intermediate in the aqueous cleavage of the Ga-O bond of Ga(OH)2(H2O)-OZn(OH)(H2O)2 (a cluster model of an oxide of In, Ga, Zn or Sn, such as IGZO or ITO) by HF, 3 further explicit waters, etchant at 1 mol/L, a path on which the metal first binds the new group; at this point: with the bond whole and a new group other than water on the metal
functional: B3LYP-D4/C-PCM
Ga-O distance (bond to the leaving group): 1.871 Å
Ga-F distance (new bond): 1.827 Å
angle between the new bond and the bond to the leaving group: 107 degrees

atomic Br adsorbed on a free monolayer of MoS2, coverage 0.72 per nm²
functional: r²SCAN+rVV10
shortest bond from adsorbate Br to surface S: 2.59 Å

bare Cu(111) surface, bis(cyclopentadienyl)ruthenium adsorbed on a full inhibitor layer of acetylacetone (enol) (bound by Hacac → C5H7O2* + ½ H2; 2.7 per nm²), less one molecule per cell,, 1.48 nm² supercell
functional: rev-vdW-DF2//r²SCAN+rVV10
remark: not checked against measurements
molecular adsorption energy (negative if bound): -0.84 eV

ditungsten nitride (I4_1/amd), vacancy-assisted Ti migration, on the W sublattice, in a pair with one W vacancy
functional: r2SCAN
Bader charge of Ti (in the lowest state): 1.64 e
magnetic moment of Ti (in the lowest state): 0.0 μB
relaxation volume (in the lowest state): -0.4 Å³
shortest Ti-N distance (in the lowest state): 2.03 Å

extra carbon atom in an interstitial position near the SiO2/SiC(1-100) boundary (4H polytype), 0.1 Å into the amorphous SiO2 from interface 1, bonded to 1 C + 1 O + 1 Si at charge +2, bonded to 1 C + 3 Si at charge -2
functional: HISS
remark: one site in one model; shallow levels aren't counted; includes a wider rearrangement of the stack
stable charge with the Fermi level at the VBM of 4H-SiC: 2 e
stable charge with the Fermi level at the CBM of 4H-SiC: -1 e

bare W(110) surface, reaction AlCl3 → AlCl2* + Cl* at a full inhibitor layer of aniline (bound by aniline → C6H6N* + ½ H2; 2.0 per nm²), 1.48 nm² supercell, gas pressure 10 Pa
functional: transition-state theory on rev-vdW-DF2//r²SCAN+rVV10
remark: not checked against measurements; the product can fall back, so it assumes a further step that takes 1 s; with estimated vibrations
log10 of the net rate per site in s⁻¹, ignoring competing reactions (150 °C): 1.7
log10 of the net rate per site in s⁻¹, ignoring competing reactions (250 °C): 1.3
log10 of the net rate per site in s⁻¹, ignoring competing reactions (350 °C): 1.1

polar orthorhombic (Pca21) ZrO2 with Y on 12.5% of the cation sites and Nb on 12.5% of the cation sites, stress-free, one quasi-random Zr24Y4Nb4O64 cell, uniform polarization reversal through the tetragonal structure
functional: r²SCAN+rVV10
remark: not checked against measurements
switching barrier: 23.8 meV per formula unit
energy of the reversed state relative to the start, with the dopants left in place: -2.3 meV per formula unit
spontaneous polarization (half the charge switched along c): 52.5 μC/cm²

single Co atom adsorbed at an A-type, square-microfaceted step of Al(111)
functional: transition-state theory on PBEsol with r²SCAN+rVV10's prefactor
remark: the same calculation in r2SCAN+rVV10 missed its lab check on barriers; the adatom is metastable, as it's lower once it enters or rearranges the surface
rate per path of descending the step by a hop (25 °C): 1.7e-08 s⁻¹
rate per path of descending the step by a hop (100 °C): 0.00020 s⁻¹
rate per path of descending the step by a hop (250 °C): 8.9 s⁻¹
rate per path of descending the step by a hop (400 °C): 3300 s⁻¹

BMe3 adsorbed on α-cristobalite SiO2(101) with 2.4 OSiMe3 and 2.4 OH per nm², coverage 0.61 per nm², intact
functional: r²SCAN+rVV10
remark: one of several forms of this termination
deformation energy of the surface: 0.01 eV
deformation energy of the adsorbate: 0.00 eV
interaction energy of the deformed adsorbate and surface: -0.44 eV
nonlocal dispersion term of the adsorption energy: -0.32 eV

process AsH(SiH3)(g) + e⁻ → As(SiH3)(g) + H⁺(g) + 2e⁻
functional: r²SCAN-D4//ωB97X-D3(BJ)
remark: not checked against measurements
thermochemical threshold energy at 0 K: 16.52 eV

the reaction Al(CH3CH(CH2)CH3)(CH3)* → Al(CH3CH(CH2)CH3)* + CH3* on Al-terminated Al3Ta(110)
functional: harmonic transition-state theory on rev-vdW-DF2
remark: this method missed its lab check on barriers; no saddle, as the path falls straight to the products
log10 of the forward rate constant in s⁻¹ (200 °C): 11.0
log10 of the forward rate constant in s⁻¹ (300 °C): 11.3
log10 of the forward rate constant in s⁻¹ (400 °C): 11.5
log10 of the backward rate constant in s⁻¹ (300 °C, per site at unit coverages): 12.4

single gas-phase pair of neutral Kr atoms, lowest-energy electronic solution found, head-on encounter, energy as E_CM
functional: scalar-relativistic CCSD(T)
remark: the same calculation in r2SCAN missed its lab check on noble gases' repulsion below 80 eV
distance of closest approach (at 1000 eV): 0.624 Å

self-trapped-hole peroxide center with net charge +2 in amorphous In-Zn mixed oxide ([In]:[Zn] = 1:5), average for sites at the top of the valence band
functional: HSE06
remark: a learned potential made the glass; not checked against measurements, and a related check on crystals missed
transition level below conduction band (+2/0): 1.40 eV
transition level above valence band (+2/0): 0.64 eV

gas-phase dissociative ionization e⁻ + SiMe3(OPh) → SiMe2(OPh)⁺ + CH3 + 2 e⁻
functional: r²SCAN-D4//ωB97X-D3(BJ)
remark: not checked against measurements
thermochemical threshold energy at 0 K: 9.81 eV

gas-phase dissociative electron attachment e⁻ + NiCp(OH) → Ni(OH) + Cp⁻
functional: r²SCAN-D4//ωB97X-D3(BJ)
remark: not checked against measurements
thermochemical threshold energy at 0 K: 1.99 eV

Al0.75Sc0.25N:La (8.33 cat%), layered hexagonal structure with the layers fixed flat, epitaxially strained to the (0001) plane of the wurtzite phase at +2% biaxial strain, single Al32Sc12La4N48 SQS
functional: PBEsol
remark: not checked against measurements
energy relative to the wurtzite film: 183.1 meV per formula unit

Bi adatom on free-standing monolayer 2H-WSe2
functional: HSE06
remark: such sites, shapes and spins missed their lab check
distance from the Bi atom to its nearest neighbour, Se (charge -1): 3.47 Å
height of the Bi atom above the sheet's outer atomic plane (charge -1): 2.95 Å
Bader charge of the Bi atom (charge -1): -0.18 e

pseudomorphic Cu film on Ir(111)
functional: RPBE
remark: the same calculation in r2SCAN+rVV10 missed its lab check on wetting
energy per atom to add monolayer 1 from the unstrained bulk metal (negative if it wets): -0.20 eV
energy per atom to add monolayer 2 from the unstrained bulk metal: -0.03 eV
energy per atom to add monolayer 3 from the unstrained bulk metal: 0.03 eV
change in surface energy from the first monolayer, against the bulk metal: -0.49 J/m²
binding energy per atom of the first monolayer against free atoms (positive if bound): 3.24 eV
energy per atom to bury the first monolayer under the substrate's top layer: 0.34 eV

O-covered NiSi2(111) surface with Si termination (atomic O adlayer), surface cell area 1.15 nm²
functional: rev-vdW-DF2
remark: not checked against measurements; lies above a mixture of thinner and denser layers in rev-vdW-DF2
mean formation energy per adsorbate (2.6 per nm², against O2(g)): -2.61 eV

O-deficient site (V_O) with 2 H added, close to the a-HfO2/a-In3GaZn2O8 interface, 0.5 Å from interface 2 on the amorphous In3GaZn2O8 side
functional: HISS
remark: one site in one model; the defect moves or rebonds away from this site; a lower structure may be missing; the passivant doesn't stay bonded at the defect; its depth differs with its charge; not checked against measurements
binding energy (positive if bound) relative to 2 free H atoms (Fermi level at the VBM of amorphous In3GaZn2O8): 10.51 eV
binding energy (positive if bound) relative to 2 free H atoms (Fermi level at mid-gap of amorphous In3GaZn2O8): 7.32 eV

amorphous oxide with a metal composition of In:Ga:Zn = 1:3:6, O atom (bonded to 4 Zn; 3.17 Å from the defect) at an O vacancy holding one H (charge +1; as H on metal; the missing O was bonded to 1 In, 1 Ga and 2 Zn; nearest metals Ga at 1.9 Å, Zn at 2.0 Å, Zn at 2.4 Å, In at 2.8 Å and Zn at 3.6 Å)
functional: r2SCAN
remark: such values missed their lab check; a learned potential made the glass
quadrupole coupling C_Q of ¹⁷O: 1.50 MHz
field-gradient asymmetry η: 0.49

monoclinic zirconia, Ti_Zr defect, charge +1, spin 1/2, about C1 symmetry, nucleus: O with 3 Zr at 2.03 to 2.21 Å, 2.78 Å from the atom with the most spin
functional: DD-PBE0 on HSE06 geometries
remark: a lower, rearranged state exists
isotropic ¹⁷O hyperfine coupling a: -6.33 MHz
axial ¹⁷O hyperfine coupling b (A∥ = a + 2b): -6.90 MHz
quadrupole coupling eQVzz/h of ¹⁷O: -1.24 MHz
net spin on the atom (in its Voronoi cell): 0.039 electrons

zb-Al0.75Sc0.25N:In with In on 4.17% of cation sites, unstressed, disorder represented by a single Al34Sc12In2N48 quasirandom cell
functional: r²SCAN+rVV10
effective coordination number of N: 3.8
mean bond length of N: 1.941 Å

gaseous MgH2, name: magnesium dihydride
functional: ωB97X-D3(BJ)
zero-point energy: 0.261 eV